Sn2PdCu2Ag3 (R3m) by PBE (remark: doubtful: it includes the strain energy of another functional's geometry) => ΔHf 0.02 eV/atom
PbCr3P (P-42_1m) by PET-OMat-S (machine-learned potential) => ΔHf 0.34 eV/atom
LiAgTa2O6 (R3) by PBEsol (remark: doubtful: it includes the strain energy of another functional's geometry) => ΔHf -2.45 eV/atom
cubic PbZrO3 (Pm-3m), started as Pm-3m by LDA (remark: doubtful: it includes the strain energy of another functional's geometry) => ΔHf -2.82 eV/atom
TlI-type AgCl (Cmcm) by PET-OMat-S (machine-learned potential) => ΔHf -0.53 eV/atom [experimental value: AgCl (Fm-3m): formation enthalpy -127.07 kJ/mol (298.15 K)]
ordered AlP0.625As0.375 (Pm) by PBE => ΔHf -0.57 eV/atom
LiAgSe (P4/mmm) by WC (remark: doubtful: it includes the strain energy of another functional's geometry) => ΔHf -0.40 eV/atom
Al2Ga3InSb6 (P3m1) by LDA => ΔHf -0.15 eV/atom
BiVO4 (Cmmm) by PBEsol => ΔHf -1.73 eV/atom
ordered Hf0.2Zr0.8O2 (R-3m) by r2SCAN => ΔHf -3.70 eV/atom
Zn3S2Se (P3m1) by r2SCAN => ΔHf -0.94 eV/atom
MoSi2 (Fm-3m) by BLYP => ΔHf 0.46 eV/atom [experimental value: MoSi2 (I4/mmm): formation enthalpy -132 kJ/mol, or -0.456 eV/atom]
SnGeHfZrO6 (R3m) by PBEsol (remark: doubtful: it includes the strain energy of another functional's geometry) => ΔHf -2.52 eV/atom
GeCr2SiS6 (R3) by revPBE (remark: not the ground state; doubtful: it includes the strain energy of another functional's geometry) => ΔHf -0.48 eV/atom
NiNa2As2 (Cmcm) by PBE (remark: doubtful: it includes the strain energy of another functional's geometry) => ΔHf -0.30 eV/atom
CdZn2MgO4 (Pm) by PBEsol => ΔHf -1.66 eV/atom